Simulation summary

compound & case & functional & remark & result \\
\hline
freestanding (011)-oriented nonpolar Pbcn ZrO$_2$ thin film with a thickness of 3 cation layers & clean slab, indexed to a 5.0 × 5.6 × 5.2 Å bulk cell & r2SCAN on r2SCAN+rVV10 geometries & not checked against measurements; the Pbcn crystal isn't quite a minimum; the film left that phase as it relaxed, and what it became depends on the search & excess energy per surface area (mean of both faces, relative to the crystal) 1.422 J/m²; energy relative to the bulk monoclinic (P21/c) phase 1263.1 meV per cation; magnitude of the difference between its faces' vacuum levels 0.00 eV \\
Pca2_1 Hf$_{0.5}$Zr$_{0.5}$O$_2$ (111) slab in vacuum (5 cation layers) & polar axis c, Hf and Zr in alternate planes, at +3% biaxial strain, with 1 × (OH⁻ added on the positive face and H⁺ added on the negative face) per 48 Å² cell & r2SCAN+rVV10 & not checked against measurements; includes the effect of the field from its faces' net charge & excess energy per surface area (mean of both faces, relative to the equally strained crystal and free H2O at 0 K) 1.366 J/m²; energy relative to the bulk monoclinic (P21/c) phase without strain and free H2O at 0 K 510.9 meV per cation; energy change from the bare film (per pair of charges put on the faces, taking up H2O, negative if favorable) -1.821 eV \\
a free-standing (001) film of 6 cation layers cut from polar orthorhombic (Pca21) HfO2 & polar axis c, with 2 × (F⁻ added on the positive face and O replaced by F on the negative face) per 26 Å² cell, faces named by its polarization as cut & HSE06 on r2SCAN+rVV10 geometries & not checked against measurements; the film left that phase as it relaxed, and what it became depends on the search & excess energy per surface area (mean of both faces, relative to the crystal and free HF and H2O at 0 K) -0.261 J/m²; energy relative to the bulk monoclinic (P21/c) phase and free HF and H2O at 0 K 1.4 meV per cation; vacuum level at the polarization's positive face minus that at its negative face 0.00 eV \\